When Fm-3m Ag(100) on I4/mmm Rb2HgO2(001) is calculated with r2SCAN+rVV10 with HSE06 band edges (remark: this method failed a lab check: a barrier's change between two metals on one substrate), the φBn is 2.62 eV and the φBp is 0.772 eV.
We ran r2SCAN with HSE06 band edges on the GaP (100)–GdSi interface (remark: this method failed a lab check: a barrier's change between two contacts on one III–V crystal; this method failed a lab check: a barrier's change between two nitrides or other such compounds on Si or Ge; 4f levels left out) and found that its φBn is 0.833 eV and its φBp is 1.40 eV.
When a NbTe2 (10-1) [C2/m]/KH (100) [Fm-3m] stack is calculated with r2SCAN+rVV10 with HSE06 band edges (remark: this method failed a lab check: a barrier's change between two metals on one substrate), the φBn is 3.95 eV and the φBp is 0.559 eV.
When a Ta (110) [Im-3m]/CaSc2O4 (001) [Pnma] stack is calculated with r2SCAN+rVV10 with HSE06 band edges (remark: this method failed a lab check: a barrier's change between two metals on one substrate), the φBn is 1.11 eV and the φBp is 4.09 eV.
When a C (0001) [P6_3/mmc]/Nb2O5 (001) [C2/c] stack is calculated with r2SCAN+rVV10 with HSE06 band edges (remark: this method failed a lab check: a barrier's change between two metals on one substrate), the φBn is 0.330 eV and the φBp is 3.78 eV.
We ran r2SCAN with HSE06 band edges on the AlAs (001)–TiAl interface (remark: this method failed a lab check: a barrier's change between two contacts on one III–V crystal; this method failed a lab check: a barrier's change between two nitrides or other such compounds on Si or Ge) and found that its φBn is 0.571 eV and its φBp is 1.42 eV.
We ran r2SCAN+rVV10 with HSE06 band edges on an Al (100) [Fm-3m]/ZnGa2O4 (110) [Fd-3m] stack (remark: this method failed a lab check: a barrier's change between two metals on one substrate) and found that its φBn is 0.0790 eV and its φBp is 4.34 eV.
We ran r2SCAN with HSE06 band edges on the Cd2SeTe (001)–NbN interface (remark: this method failed a lab check: a barrier's change between two contacts on one III–V crystal; this method failed a lab check: a barrier's change between two nitrides or other such compounds on Si or Ge) and found that its φBn is 0.213 eV and its φBp is 0.883 eV.
When monolayer SnS2 on Sc(0001) is calculated with r2SCAN+rVV10 with HSE06 band edges (remark: the sheet didn't stay whole; this method failed a lab check: a barrier's change between two contacts, against spectra), the φBn is 1.03 eV and the φBp is 1.43 eV.
We ran r2SCAN with HSE06 band edges on the SiGe (110)–LaSi2 interface and found that its φBn is 0.898 eV and its φBp is 0.136 eV.
We ran r2SCAN with HSE06 band edges on LaSi on GaSb(001) (remark: this method failed a lab check: a barrier's change between two contacts on one III–V crystal; this method failed a lab check: a barrier's change between two nitrides or other such compounds on Si or Ge) and found that its φBn is 0.0223 eV and its φBp is 0.515 eV.
We ran r2SCAN+rVV10 with HSE06 band edges on a Hf (10-10) [P6_3/mmc]/Ba2TiO4 (001) [P2_1/c] stack, coincidence cell 2 (remark: this method failed a lab check: a barrier's change between two metals on one substrate) and found that its φBn is 2.07 eV and its φBp is 3.70 eV.
We ran r2SCAN+rVV10 with HSE06 band edges on an In (001) [I4/mmm]/Bi4Si3O12 (100) [I-43d] stack (remark: this method failed a lab check: a barrier's change between two metals on one substrate) and found that its φBn is 1.88 eV and its φBp is 2.96 eV.
When a Zr (0001) [P6_3/mmc]/PbO (100) [Pbcm] stack is calculated with r2SCAN+rVV10 with HSE06 band edges (remark: this method failed a lab check: a barrier's change between two metals on one substrate), the φBn is 0.363 eV and the φBp is 2.54 eV.
We ran r2SCAN with HSE06 band edges on the SiGe (100)–GdSi2 interface (remark: 4f levels left out) and found that its φBn is 0.614 eV and its φBp is 0.420 eV.
We ran r2SCAN+rVV10 with HSE06 band edges on a Nb3Au (100) [Pm-3n]/CaMnO3 (010) [Pnma] stack (remark: this method failed a lab check: a barrier's change between two metals on one substrate) and found that its φBn is -0.338 eV and its φBp is 2.25 eV.
We ran r2SCAN+rVV10 with HSE06 band edges on the Ag (111)/α-In2Se3 monolayer (tetrahedral In down) junction (remark: this method failed a lab check: a barrier's change between two contacts, against spectra) and found that its φBn is 0.168 eV and its φBp is 1.37 eV.
When a W2C (101) [Pbcn]/SrV2O6 (100) [Pnma] stack is calculated with r2SCAN+rVV10 with HSE06 band edges (remark: this method failed a lab check: a barrier's change between two metals on one substrate), the φBn is 0.498 eV and the φBp is 3.71 eV.
When the Ge (100)–LaGe interface is calculated with r2SCAN with HSE06 band edges, the φBn is 0.412 eV and the φBp is 0.240 eV.
When Im-3m Nb(100) on R-3m CdCl2(0001), fit 2 is calculated with r2SCAN+rVV10 with HSE06 band edges (remark: this method failed a lab check: a barrier's change between two metals on one substrate), the φBn is 0.761 eV and the φBp is 4.10 eV.
When Os (0001) on WO3 (001) (monoclinic tungsten trioxide structure) is calculated with r2SCAN+rVV10 with HSE06 band edges, the φBn is 0.325 eV.
We ran r2SCAN+rVV10 with HSE06 band edges on a Ta (110) [Im-3m]/Cs2S (001) [Pnma] stack (remark: this method failed a lab check: a barrier's change between two metals on one substrate) and found that its φBn is 0.867 eV and its φBp is 2.35 eV.
We ran r2SCAN+rVV10 with HSE06 band edges on an Al (100) [Fm-3m]/RbAlF4 (001) [P4/mbm] stack (remark: this method failed a lab check: a barrier's change between two metals on one substrate) and found that its φBn is 6.46 eV and its φBp is 3.20 eV.
When a Nb2GaC (0001) [P6_3/mmc]/Ca5P3O12F (0001) [P6_3/m] stack is calculated with r2SCAN+rVV10 with HSE06 band edges (remark: this method failed a lab check: a barrier's change between two metals on one substrate), the φBn is 3.22 eV and the φBp is 4.32 eV.
When a Hf (10-10) [P6_3/mmc]/Na2Te (110) [Fm-3m] stack, coincidence cell 3 is calculated with r2SCAN+rVV10 with HSE06 band edges (remark: this method failed a lab check: a barrier's change between two metals on one substrate), the φBn is 0.684 eV and the φBp is 2.04 eV.
When a Cu (111) [Fm-3m]/NaMgAs (001) [P4/nmm] stack is calculated with r2SCAN+rVV10 with HSE06 band edges (remark: this method failed a lab check: a barrier's change between two metals on one substrate), the φBn is 0.647 eV and the φBp is 1.11 eV.
When a Sc3InN (110) [Pm-3m]/SiC (110) [F-43m] stack is calculated with r2SCAN+rVV10 with HSE06 band edges (remark: this method failed a lab check: a barrier's change between two metals on one substrate), the φBn is 0.693 eV and the φBp is 1.53 eV.
We ran r2SCAN+rVV10 with HSE06 band edges on a NiAl (110) [Pm-3m]/TeO3 (12-32) [R-3c] stack (remark: this method failed a lab check: a barrier's change between two metals on one substrate) and found that its φBn is -0.381 eV and its φBp is 3.53 eV.
When a Li (110) [Im-3m]/Si2N2O (110) [Cmc2_1] stack is calculated with r2SCAN+rVV10 with HSE06 band edges (remark: this method failed a lab check: a barrier's change between two metals on one substrate), the φBn is 2.49 eV and the φBp is 4.16 eV.
When an Al (110) [Fm-3m]/LaAsTe (001) [Pnma] stack is calculated with r2SCAN+rVV10 with HSE06 band edges (remark: this method failed a lab check: a barrier's change between two metals on one substrate), the φBn is 0.0802 eV and the φBp is 0.375 eV.
We ran r2SCAN+rVV10 with HSE06 band edges on a Re (0001) [P6_3/mmc]/Ba2ZrO4 (110) [I4/mmm] stack (remark: this method failed a lab check: a barrier's change between two metals on one substrate) and found that its φBn is 1.12 eV and its φBp is 3.49 eV.
When Fm-3m TiN(100) on P-4m2 CdZnTe2(112) [zincblende (110)] is calculated with r2SCAN+rVV10 with HSE06 band edges (remark: this method failed a lab check: a barrier's change between two metals on one substrate), the φBn is 0.773 eV and the φBp is 0.756 eV.